Simulation summary

Cl3 K1 Mg1 (No. 127), neutral chlorine-site vacancy (V_Cl) (4-fold site), calculated in a cell of 40 atoms; DFT (LDA) (remark: doubtful: a missing or small moment may come from starting with too little spin, or none); net μ_spin per cell: 0.000 Bohr magnetons; largest local magnetic moment (spin contribution): 0.000 Bohr magnetons
Ni1 Si2 Zr1 (001) surface (No. 63), 9.6 Å thick; BEEF-vdW; work function: 4.7 eV
Co6 Ru1 (No. 166), nickel incorporated on the ruthenium sublattice (Ni_Ru), 14.3% Ni substitution; BEEF-vdW; DOS within ~0.4 eV of EF: 1.231 states/eV per atom; spin polarization near EF: -48.39 %; net μ_spin per cell: 66.36 Bohr magnetons; largest local magnetic moment (spin contribution): 1.664 Bohr magnetons
Ba4Rh2AuZn (P-6m2), neutral Au vacancy, 32-atom cell; DFT-r2SCAN; mean outward NN displacement Δr around the defect: -0.999 Å; largest host-atom relaxation distance: 0.999 Å
Ba4 Bi1 I5 (100) surface (No. 71), 7.7 Å thick; DFT-r2SCAN; γ_surf: 0.4 J m⁻²
Co1 Nb1 P1 (010) surface (No. 62), 5.4 Å thick; DFT-PBEsol; γ_surf: 2.9 J m⁻²
Ba3 N3 Ru1 (0001) surface (No. 176), 8.2 Å thick; DFT-r2SCAN; average nearest-neighbor distance: 2.229 Å; geometric slab thickness excluding atomic radii: 5.436 Å; shortest interatomic distance: 1.804 Å
Ca2 Ge3 Pt1 (No. 191), aluminum incorporated on the germanium sublattice (Al_Ge), 1 out of 12; PET-OMat-S (machine-learned potential); ΔE_sub: 0.2 eV
Ag1 Ga2 Rh2 (100) surface (No. 127), 14.2 Å thick; DFT-PBEsol; γ_surf: 1.9 J m⁻²
Ba5 Sb3 (No. 193), neutral antimony self-interstitial (Sb_i), calculated in a cell of 32 atoms; DFT-HSE06; DOS within ~0.4 eV of EF: 0.171 states/eV per atom
CdBr2 (P63mc), sheet, 1 layer; r2SCAN+D3(BJ); ionization potential (IP): 7.6 eV
Al8 Cr4 Lu1 (No. 139), neutral chromium-site vacancy (V_Cr), calculated in a cell of 26 atoms; DFT-PBEsol (remark: doubtful); DOS within ~0.4 eV of EF: 0.704 states/eV per atom; spin polarization near EF: -7.96 %; net μ_spin per cell: 3.195 Bohr magnetons; largest local magnetic moment (spin contribution): 1.661 Bohr magnetons